RPBE//rev-vdW-DF2 gives the reaction HCOOH* → HCOO* + H* on Ru(10-15) precovered with 1.2 DMPD per nm² (1.69 nm² cell, dmpd: 2,4-dimethylpentadienyl) (remark: any barrier to entering the layer is left out) an energy of the transition state relative to the gas-phase reactant of -0.22 eV.